Simulation summary

## substitutional nitrogen impurity (N_O) in an amorphous oxide of Ga and Zn in the atomic ratio 1:2, O site, original bond lengths 1.77 Å (Ga), 1.90 Å (Zn), 1.96 Å (Zn), Fermi energy at the CBM, relative to ½N2 and ½O2
HSE06 results
remark: a learned potential made the glass; not checked against measurements, and a related check on crystals missed; one site in one model
E_f (q = +1): 5.50 eV
E_f (q = -1): 3.80 eV

## bare SnO2 rutile (110) surface, surface Sn atom (bonded to 5 O, and to O of the adsorbate; 1.4 Å below the adsorbate-free surface's top heavy atom; one of 2 alike) beside reacted acetylacetone (enol) (split into C5H7O2 (on Sn) and H (on O)), adsorbed at a surface density of 0.78 × 10¹⁴ per cm²
r2SCAN ΔSCF on r2SCAN+rVV10 geometries results
remark: its lab check passed, but had no case like this; its calibration, in a metal, may not carry over; other products may be lower
Sn 3d5/2 binding energy (referenced to the vacuum level of the adsorbate-free surface, calibrated to one measured line): 493.18 eV

## hexagonal Hf (space group P6_3/mmc), C–vacancy complex, C at a site neighboring 6 Hf
r2SCAN results
Bader charge on C: -2.22 e
C Bader volume: 13.0 Å³

## bare MgO(100), surface O atom (bonded to 5 Mg, and to W of the adsorbate; 0.3 Å above the adsorbate-free surface's top heavy atom) beside the adsorbed product of the step WF6 → WF5* + F*, coverage 0.71 per nm²
r2SCAN ΔSCF on r2SCAN+rVV10 geometries results
remark: its lab check passed, but had no case like this; the product may have lower forms
O 1s binding energy (referenced to the vacuum level of the adsorbate-free surface, calibrated to one measured line): 534.32 eV
XPS chemical shift of O 1s from the substrate component: 0.45 eV
initial-state contribution to the substrate-referenced oxygen 1s binding-energy shift: 0.74 eV
O 1s final-state shift vs. the substrate line: -0.29 eV

## wurtzite AlN (space group P63mc), Li on Al's site next to Zn on Al's site, charge -1, spin 1, about Cs symmetry, nucleus: Zn with 4 N at 1.98 to 2.04 Å, part of the defect, 3.16 Å from the atom with the most spin
HSE06 results
remark: the isotropic part lacks core polarization
smallest-magnitude principal value of the ⁶⁷Zn hyperfine tensor: -9.06 MHz
intermediate-magnitude principal value of the ⁶⁷Zn hyperfine tensor: -10.8 MHz
largest-magnitude principal value of the ⁶⁷Zn hyperfine tensor: -15.2 MHz

## interstitial H near the interface of ZrO2/SiO2 on Si(001), 0.4 Å into the amorphous ZrO2 from interface 2, the first interface of SiO2 with ZrO2, bonded to 1 O at charge +1, bonded to 2 Zr at charge -1
HSE06 results
remark: one site in one model
net spin magnetic moment in charge state +1: 0.00 μB
nearest-neighbor distance of the H atom, to O, charge state +1: 0.974 Å
IAO atomic charge of H for the defect in charge state +1: 0.39 e

## clean Ge(100)-p(2×2) with buckled dimers, Ga atom (bonded to 3 C, and to Ge of the surface) of intact adsorbed GaMe3, adsorbed at a surface density of 0.78 × 10¹⁴ per cm²
PBEsol ΔSCF on r2SCAN+rVV10 geometries results
remark: not checked against measurements; at best metastable, as a reacted form is lower
Ga 2p3/2 XPS chemical shift vs. Ga bonded to 3 C in gas-phase TMGa: -2.94 eV

## amorphous In-Ga-Zn-O (In:Ga:Zn = 3:1:1), O atom (neighbours Zn at 2.01 Å (which has 4 O), In at 2.12 Å (5 O), In at 2.15 Å (5 O), In at 2.18 Å (5 O)), pristine, quenched model 6, 1 eV broadening, energies calibrated against the measured ZnO peak
r2SCAN with half a core hole results
remark: not checked against measurements; a learned potential made the glass
oxygen K-edge photoabsorption cross section at peak 1 of 2: 1.35 Mb
peak absorption cross section at the oxygen K edge (2nd peak out of 2): 0.89 Mb

## 1L TaOBrI (NbOI2 prototype) with alternating Br and I bridges and Br-bridged metal dimers, polar initial guess, then relaxed
HSE06 on r2SCAN+rVV10 geometries results
remark: not checked against measurements; it has no polar well
valence band maximum relative to the vacuum above (at X): -5.950 eV
E_CBM(Y) − E_vac (top side): -4.188 eV

## cubic ordered AlSb0.75As0.25 (space group P-43m), Cr(Al) defect, chemically ordered alloy
DD-RSH-CAM results
remark: this method missed its lab check on levels
no-phonon line energy for electron trapping by the defect in charge state 0: 0.98 eV
relaxation energy for electron capture in charge state 0: 0.12 eV
avg. phonon energy (e⁻ capture at q = 0): 31 meV
Huang–Rhys factor (lower bound) for electron capture in the 0 charge state: 3.8
classical barrier for nonradiative electron capture in the 0 charge state: 1.57 eV
PL band maximum ħω_max for radiative capture of a CBM electron in charge state 0: 0.86 eV

## α-quartz SiO2 (space group P3_221), B(Si)-Zr(Si) complex, charge 0, spin 1/2, about C1 symmetry, nucleus: B with 4 O at 1.40 to 1.49 Å, part of the defect, 1.48 Å from the atom with the most spin
DD-PBE0 on HSE06 geometries results
isotropic ¹¹B hyperfine coupling constant: -25.5 MHz
A_dip(¹¹B) (A∥ = A_iso + 2A_dip): -2.79 MHz
e²qQ/h for ¹¹B: 1.08 MHz
Voronoi atomic spin population ρ: -0.019 electrons

## amorphous In-Ga-Zn-O (In:Ga:Zn = 1:4:1), O atom (bonded to 1 In, 1 Ga and 1 Zn; 2.86 Å from the defect) at an O vacancy holding one H (charge +1; as H on metal; the missing O was bonded to 1 In and 2 Ga; nearest metals Ga at 2.0 Å, In at 2.1 Å, Ga at 2.2 Å, Ga at 3.1 Å and In at 3.6 Å)
r2SCAN results
remark: not checked against measurements; a learned potential made the glass; without the cell's charged background, about 0.2 eV higher per unit of positive charge; with the core hole its sign may differ
initial-state ΔBE(O 1s) vs. the O mean in the defect-free film: -0.38 eV
ΔE_B(O 1s, initial state) with respect to the same site in the defect-free cell: 0.22 eV